Within DFT-PBEsol, the (110) surface of Hf3SiC (space group Cmcm) (9.7 Å film) is found to have a vacuum work function of 3.58 eV.

The (0001) surface of Cs2TaBr6 (space group P-3m1) (6.3 Å film) was studied in DFT (LDA), where its vacuum work function equals 3.74 eV.

the HfZr₂(101̄1) surface (space group P6/mmm) (t_film = 10.0 Å) was studied in r2SCAN+SOC, where its vacuum work function equals 3.87 eV.

Within DFT (r2SCAN), the (110) surface of Pt2Au (space group I4/mmm) (5.9 Å film) is found to have a vacuum work function of 5.60 eV.

Within vdW-DF-cx, the Bi₅InMg₆(010) surface (space group P1̄) (t_film = 6.5 Å) is found to have a vacuum work function of 3.83 eV.

Within DFT (LDA), the (110) surface of V2NiCu (space group P4/mmm) (7.0 Å film) is found to have a vacuum work function of 4.50 eV.

the AuCuSn₂(112̄0) surface (space group R3̄) (t_film = 7.3 Å) was studied in hybrid DFT (HSE06), where its vacuum work function equals 4.35 eV.

the La₄Mg₅Y(110) surface (space group P4/mmm) (t_film = 11.0 Å) was studied in DFT-PBEsol, where its vacuum work function equals 3.30 eV.

A neutral In vacancy in a sheet of InSSbSe₂ (35 atoms/cell) was studied in hybrid DFT (HSE06) (remark: doubtful: the cells may differ in a second way, such as a distortion that only some of them made, so their differences needn't come from the stated change), where its vacuum work function equals 5.72 eV.

the HfIr₂Sc(110) surface (space group P4/mmm) (t_film = 4.4 Å) was studied in r2SCAN+SOC, where its vacuum work function equals 4.04 eV.

Within DFT-PBEsol, the GeLa₂S₅(100) surface (space group Pbam) (t_film = 11.6 Å) is found to have a vacuum work function of 5.44 eV.

the MoNb₂Ti(110) surface (space group F4̄3m) (t_film = 9.1 Å) was studied in hybrid DFT (HSE06), where its vacuum work function equals 4.56 eV.

Within DFT-PBEsol, the Co₃CuNb₂(010) surface (space group Ama2) (t_film = 8.2 Å) is found to have a vacuum work function of 4.32 eV.

Within r2SCAN+SOC, the (11-20) surface of Sc4Au3In (space group R-3m) (12.0 Å film) is found to have a vacuum work function of 3.82 eV.

Within hybrid DFT (HSE06), the RuV₄W(100) surface (space group Cmmm) (t_film = 4.2 Å) is found to have a vacuum work function of 4.63 eV.

I substituting for Se in a sheet of VSe2 (12.5% I) was studied in HLE16 (remark: doubtful), where its vacuum work function equals 6.45 eV.

Within DFT-PBEsol, the La₂PPd₆(0001) surface (space group R3̄m) (t_film = 17.0 Å) is found to have a vacuum work function of 4.30 eV.

Within DFT (r2SCAN), the IrRhTa(101̄0) surface (space group P6₃/mmc) (t_film = 7.6 Å) is found to have a vacuum work function of 3.88 eV.

A slab model of the (101) surface of IrNb (about 9 Å thick, with manganese in place of the outermost niobium) was studied in MGGAC, where its vacuum work function equals 4.46 eV.

Within hybrid DFT (HSE06), the (001) surface of Ni3In4 (space group C2/m) (4.9 Å film) is found to have a vacuum work function of 4.20 eV.

A (110) film of LaCoPdP2 (about 8 Å thick ({100} on the underlying tetragonal axes), with Ru for the outermost Co) was studied in DFT (LDA), where its vacuum work function equals 4.20 eV.

A slab model of the (110) surface of gallium nitride (about 8 Å thick, with aluminum in place of the outermost gallium) was studied in PBEsol+SOC (remark: doubtful), where its vacuum work function equals 4.55 eV.

the Nb₂TiZn₆(101̄0) surface (space group P6/mmm) (t_film = 6.3 Å) was studied in DFT-PBEsol, where its vacuum work function equals 4.94 eV.

The (0001) surface of La2Pd6B (space group R-3m) (15.4 Å film) was studied in hybrid DFT (HSE06), where its vacuum work function equals 3.83 eV.